Computed values

Formula; Symmetry; System; Theory; Remark; Total magnetic moment per atom [Bohr magnetons per atom]
Co3MnRu2; C2/m; -; r2SCAN meta-GGA; -; 1.76
CoMnS3; P2_1/m; -; r2SCAN meta-GGA; -; 0.53
BaVAs2O8; C2/m; +1% biaxial strain in the (001) plane, other dimensions held; r2SCAN meta-GGA; -; 0.08
Sc3CoPt2; P4/mmm; +0.75% biaxial strain in the (001) plane; DFT-LDA; doubtful; 0.01
MnO6RaTe; P312; -; HSE06 hybrid DFT; -; 0.33
BiF5Ni; C2/c; ++−− spin pattern; r2SCAN meta-GGA; -; 0.00
Co3Cu2Ni; C2/m; -; SOGGA11; -; 0.84
ordered CdMnS0.5Se1.5; P1; -1.2% [001] uniaxial strain; TPSS; -; 0.00